Simulation summary

Task: estimate the r2SCAN+rVV10 result for Pd3PtSi4 (R3, no. 146).
Answer: density of states N(E) averaged over approximately EF ± 0.2 eV 0.320 states/eV per atom